Simulation summary

## α-quartz SiO2 in P3221, C on Si's site
r²SCAN with HSE06 band edges + a polaron self-interaction correction results
zero-phonon line for electron capture in charge state +1: 5.78 eV
structural relaxation energy after a defect of charge +1 captures an electron: 2.75 eV
average vibrational quantum for electron capture by a centre of charge +1: 60 meV
lower bound on the HR factor for electron capture at charge +1: 45.8
classical electron capture barrier ΔEb (initial charge +1): 0.83 eV
emission linewidth at 300 K for electron capture by the +1 charge state: 1.06 eV

## the reaction Si2* → 2 Si* on Ni/Si-terminated NiSi(111)
harmonic transition-state theory on RPBE//rev-vdW-DF2 results
remark: an adsorbate's atoms are at most weakly bonded to each other; the barrier may be far too high, as the path may not begin at the reactant's lowest pose
log10(kf/s⁻¹) at 200 °C: 5.2
log10(kf/s⁻¹) at 300 °C: 6.5
log10(kf/s⁻¹) at 400 °C: 7.4

## pyridine adsorbed on bare TiN(111), ending in Ti, adsorbed as the whole molecule, 1.08 per square nanometre
r²SCAN+rVV10 results
remark: this method missed its lab check; may include a change of the slab's magnetic state; the slab's magnetism is unchecked; the slab's magnetism is probably much exaggerated
adsorption energy, defined as E(adsorbate/surface) − E(surface) − E(free adsorbate): -4.86 eV

## gas-phase dissociation Nb(NMe2)3⁻ → Nb(NMe2)2 + NMe2⁻
ωB97M-V//ωB97X-D3(BJ) results
remark: not checked against measurements; a ground state's spin is unsure
dissociation energy D_0: 3.13 eV

## amorphous InGaZnO4 of low density (4.75 g/cm³), O atom (bonded to 2 In and 1 Ga; 3.35 Å from the defect) at an O vacancy (charge 0; the missing O was bonded to 3 In; nearest metals In at 1.9 Å, In at 2.1 Å, In at 2.4 Å, Ga at 3.3 Å and Ga at 3.6 Å)
LAK on r²SCAN geometries results
remark: such values missed their lab check; a learned potential made the glass
¹⁷O C_Q: 4.89 MHz

## gas-phase reaction SnCl4(thf) → SnCl4 + THF, thf: tetrahydrofuran
PBE0-D3(BJ) results
interatomic distance from tin to the oxygen atom of the leaving ligand in the reactant: 2.364 Å
total bond order to the leaving ligand (Wiberg-Mayer analysis): 0.23
relaxed stretching force constant of the bond being broken: 40 N/m
QTAIM charge of the leaving ligand in the reactant: 0.06 e
electronic dissociation energy to unrelaxed fragments: 93 kJ mol⁻¹

## NF₃/CoSi₂(111), clean surface, Si-Co-Si trilayer termination, coverage 0.91 per nm², reacted: split into N (on Co and Si) and 3 × F (on Si), 3 F-N bonds opened
r²SCAN+rVV10 results
remark: not checked against measurements; other products may be lower
reactive adsorption energy relative to the gas-phase molecule (negative = exothermic): -11.09 eV

## HfCl⁺ + O dissociation pathway of isolated HfOCl⁺
ωB97M-V//ωB97X-D3(BJ) results
remark: not checked against measurements; spin-contaminated
dissociation energy D_0: 6.65 eV

## gaseous carbon dioxide (CO2), C atom (bonded to 2 O), isolated molecule
PBEsol ΔSCF on r²SCAN+rVV10 geometries results
vacuum-referenced C 1s core-level binding energy calibrated against one experimental peak: 297.38 eV
XPS chemical shift of C 1s vs. C bonded to 4 H in CH₄(g): 6.54 eV

## amorphous indium gallium zinc oxide with an atomic ratio of In:Ga:Zn = 4:1:1, O atom (bonded to 2 In and 2 Ga; 3.96 Å from the defect) at an O vacancy holding one H (charge +1; as H on metal; the missing O was bonded to 3 In and 1 Ga; nearest metals In at 2.1 Å, Ga at 2.2 Å, In at 2.3 Å, In at 2.7 Å and Zn at 3.0 Å)
HSE06 on r²SCAN geometries results
remark: such values missed their lab check; a learned potential made the glass
¹⁷O C_Q: 4.20 MHz

## Pt in Fm-3m, free-standing 0.73 nm diameter [111] nanowire, 19 atoms per repeat
GGA-PBEsol results
remark: not checked against measurements
excess energy with respect to bulk at 0 K: 1.217 eV per atom
energy relative to bulk, normalised to the nominal surface area (T = 0 K): 2.37 J/m^2

## ordered Hf₀.₅Zr₀.₅O₂ in Pc, #7, Fe at the Hf position, polar orthorhombic phase, Hf and Zr in alternate (001) planes, charge +2, spin 2, about C1 symmetry, nucleus: Hf with 7 O at 2.10 to 2.23 Å, 3.7 Å from the atom with the most spin
HSE results
remark: hardly checked against measurements for such a metal; a lower, rearranged state exists; the ground state is unsure; the isotropic part lacks core polarization
Hf-177 isotropic HFCC: -2.76 MHz
axial part (A∥ − A_iso)/2 of the ¹⁷⁷Hf hyperfine tensor: -0.08 MHz

## polar o-phase (Pca21) HfO₂ (111) film with 8 layers of metal ions and vacuum on both sides, polar axis ∥ c, double-sided H₂O adsorption at 4 per 45 Å² per face
r²SCAN+rVV10 results
remark: not checked against measurements
average M–O_3c bond length on the negative polar face: 2.10 Å
mean Bader charge on O atoms coordinated to 3 cations on the negatively poled surface: -1.31 e
average M–O_4c bond length on the negative polar face: 2.17 Å
mean Bader charge on O atoms coordinated to 4 cations on the negatively poled surface: -1.34 e
mean bond distance to the cation for 1-coordinate OH on the negatively polarised face: 2.06 Å
mean net charge from Bader analysis of OH with 1 cation neighbour on the polarisation's negative face: -0.67 e

## the gas-phase reaction SnH3(OH) → SnH2 + H2O
PBE0-D3(BJ) results
remark: not checked against measurements
reaction enthalpy at 298 K: 90.0 kJ mol⁻¹
entropy change of the reaction at 298 K and 1 bar: 131 J/(mol K)

## bare Ru(0001), ordered monolayer of the phosphonic acid C4H11O3P (R-PO(OH)2 → RPO3H* + ½ H2, R = butyl), 3.17 molecules per nm², 1 per cell
rev-vdW-DF2 results
remark: this kind of calculation missed its lab check; such changes were mostly too negative
work-function modification Δϕ due to the coating: -2.14 eV

## ferroelectric lithium niobate in R3c, #161, Ru at the Nb position
DD-RSH-CAM results
remark: a further charge may be stable
highest thermodynamically stable charge state: 3 e
minimum stable charge q_min: -3 e

## monoclinic (P21/c) ZrO2 with Sn on 6.25% of the cation sites and uncompensated vacancies on 1.56% of the O sites, stress-free, one quasi-random Zr30Sn2O63 cell
r²SCAN+rVV10 results
remark: not checked against measurements
Hill-averaged bulk modulus: 154 GPa
shear modulus (Voigt–Reuss–Hill average): 87 GPa

## diamond-cubic germanium, substitutional Te, +2 charge state, 1 × 10²⁰ defects per cm³, excluding phonon scattering by free carriers
r²SCAN + T-matrix and Boltzmann transport results
remark: this method missed its lab check on dopants that give free carriers
relative reduction in κph (300 K): 28 %
defect contribution to the thermal resistivity at 300 K: 6.4 m K/kW

## C in Fd-3m, interstitial H, charge 0, spin 1/2, about D3d symmetry, nucleus: C with 4 C at 1.52 to 1.55 Å, 2.29 Å from the atom with the most spin, mean of 6 alike
r²SCAN on HSE06 geometries results
remark: in a test radical the isotropic part was over 25% off the all-electron value
carbon-13 contact hyperfine coupling: 21.0 MHz
dipolar ¹³C hyperfine coupling constant T (A∥ = a_iso + 2T): 1.74 MHz

## bare Co(0001) vs. a-SiO₂ (4.1 OH/nm²), initial uptake of (cyclopentadienyl)trimethoxohafnium with no inhibitor, under 10 Pa of precursor
transition-state theory on r²SCAN+rVV10 (no better than guessing on published processes) results
remark: this method missed its lab check on sticking probabilities; first steps on ideal surfaces, not a film's selectivity; one patch of a glass that a learned potential made; the slab has a lower form; this approach missed its lab check on selectivity; uptake on Co(0001) may be too high
log10 of the uptake rate ratio of Co(0001) to SiO₂ at 150 °C: 0.0
log10 of the uptake rate ratio of Co(0001) to SiO₂ at 250 °C: 0.0
log10 of the uptake rate ratio of Co(0001) to SiO₂ at 350 °C: 0.6

## monoclinic gallium oxide, Si at the Ga position, charge +1, at a 4-fold site of Ga, Cs symmetry, local vibrational mode: the highest of 4, mainly a stretch of O-Si
RPBE at r²SCAN's lattice results
remark: its lab check passed, but had no case like this
harmonic wavenumber ν̃: 883 cm^-1

## polar orthorhombic (Pca21) HfO2 with In on 6.25% of the cation sites and Ta on 6.25% of the cation sites, stress-free, one quasi-random Hf28In2Ta2O64 cell
r²SCAN+rVV10 results
theoretical density: 10.373 g cm⁻³
effective infrared-active mode frequency: 309 cm^-1

## fluorinated wz-ZnO(10-10), 11.9 F nm⁻², ligand transfer F* + SiCl3(CH3) → Cl* + SiFCl2(CH3), which hands Cl to a top Zn atom (originally bonded to 4 F and 1 O), cell area 1.34 nm²
RPBE//r²SCAN+rVV10 results
remark: r2SCAN+rVV10 missed its lab check on barriers; the surface is metastable, as it has a lower form
activation barrier relative to the adsorbed state: 0.82 eV
ΔETS (relative to the separated reactants): 1.23 eV
reverse reaction barrier with the products still adsorbed: 0.81 eV
overall barrier including desorption (largest rise from any state to a later one): 1.23 eV

## an isolated pair of neutral B and Pb atoms, lowest electronic state found, head-on collision, by centre-of-mass energy
scalar-relativistic PBE0 results
remark: not checked against measurements
distance of closest approach r0 at E = 300 eV: 0.653 Å
distance of closest approach r0 at E = 1000 eV: 0.4384 Å
distance of closest approach r0 at E = 3000 eV: 0.2859 Å

## zinc-blende gallium phosphide in F-43m, #216, Ru at the Ga position, total magnetic moment 1 μB for q = 0 and 2 μB for q = -1
DD-r²SCAN results
remark: the spin is unsure
(0/1−) charge transition level above the VBM: 1.41 eV
(0/1−) charge transition level below the CBM: 0.94 eV

## Ta2N in P-31m, Al on N's site, the lowest of the inequivalent sites
PBEsol on r²SCAN geometries results
remark: not checked against measurements
solution energy of Al relative to bulk Al and N₂: 7.55 eV

## amorphous In-Ga-Zn oxide (In:Ga:Zn = 1:3:2), O atom (bonded to 1 Ga and 3 Zn; 3.46 Å from the defect) at interstitial H (charge -1; as a hydroxyl; nearest metals Zn at 2.3 Å, Ga at 2.4 Å, Ga at 2.4 Å, In at 2.8 Å and In at 3.2 Å)
r²SCAN results
remark: such values missed their lab check; a learned potential made the glass; metals trap two of the electrons, and in HSE06 such forms are almost never as stable as charge +1; includes a lasting rearrangement of the glass
¹⁷O C_Q: -2.64 MHz
electric-field-gradient (EFG) asymmetry η: 0.33

## α-gallium nitride, complex formed by a missing N atom and Li at the Ga position, net magnetization 1 μB (q = 0), 0 μB (q = -1), metastable geometry for q = -1
r²SCAN results
remark: one charge is never the lowest (negative U); such barriers missed their lab check, and real ones can be far lower
classical electron capture barrier at charge 0 from the configuration coordinate diagram: 0.15 eV

## first intermediate in the aqueous cleavage of the Si-N bond of Si(NHSiH3)(NH2)2-NH2 (a cluster model of silicon nitride) by water, 3 further explicit waters, in pure water, associative path; at this point: adduct
ωB97M-V/SMD//B3LYP-D4 results
WBI(Si–N_leaving): 0.73
IAO charge on the central Si atom: 1.72 e
IAO charge q(N) of the leaving atom: -1.00 e
Wiberg bond index of the newly formed Si–O bond: 0.56

## gas-phase reaction HfCpCl3 + SiF(OSiH3)3 → HfCpCl2F + SiCl(OSiH3)3, second reactant: a molecular model of a fluoride; surface modeled: silica
PW6B95-D3(BJ)//ωB97X-D3(BJ) results
remark: not checked against measurements
enthalpy of reaction at 298 K: 38.5 kJ mol⁻¹

## BuSH adsorbed on bare Si(100), with buckled dimers (p(2×2)), adsorbed as the whole molecule, 0.85 per square nanometre
r²SCAN+rVV10 results
total Bader charge summed over the adsorbate atoms, net of nuclear charge: -0.02 e
adsorbate-induced shift of the vacuum level: -0.85 eV

## copper dialuminide in I4/mcm, #140, jump of one matrix aluminum atom into an adjacent vacant aluminum site, jump distance 2.7 Å, fractional displacement (-0.32, -0.32, 0)
GGA-PBEsol results
remark: not checked against measurements
saddle-point energy relative to the initial state: 0.47 eV